Calculated properties

formula; space group; method; remark; share of the crystal's semilocal gap that the face keeps [%]
TlPrS2; R-3m; derived from a search for surface states (r2SCAN+rVV10); 4f levels left out; 100
stannite Cu2CdSiTe4; -; derived from a search for surface states (r2SCAN); -; 100